A Zn atom (bonded to 4 O; 2.72 Å from the defect) at interstitial H (charge -1; as H on metal; nearest metals Ga at 1.6 Å, Zn at 2.1 Å, Ga at 2.6 Å, Zn at 2.7 Å and Ga at 3.1 Å) in amorphous InGaZnO_x (In/Ga/Zn molar ratio 1/1/2) was studied in HSE06 on r2SCAN geometries (remark: such values missed their lab check; a learned potential made the glass; usually not the lowest form at this charge), where its electric quadrupole interaction constant C_Q(⁶⁷Zn) equals 24.0 MHz.